First-principles data

At the PBE level, the (110) face of zinc blende copper(I) chloride (t$_{film}$ = 5.6 Å) shows a γ$_{surf}$ of 0.01 J/m².
At the rev-vdW-DF2 level, the (0001) surface of α-Ga2O3 in R-3c (13.5 Å film) shows an E$_{vac}$ − E$_{VBM}$ of 7.16 eV.